Within HSE06, tetragonal ordered Cd₀.₈Zn₀.₂Se (space group #119) is found to have a computed E_g (direct) of 1.570 eV.
monoclinic TlHSe (space group #6) (on the lattice of CsHSe) was studied in PBE0, where its computed E_g (direct) equals 2.859 eV.